NbV3Au4 (space group I4/mmm, No. 139)
functional: PBEsol
remark: doubtful
ΔE_mix vs. P4/mmm NbAu and P4/mmm VAu: 9.469 meV/atom
ν_H: 0.336
polycrystalline longitudinal sound velocity: 4.362 km s⁻¹
isotropic aggregate V_S: 2.166 km s⁻¹
Debye characteristic temperature from elastic data: 289.9 K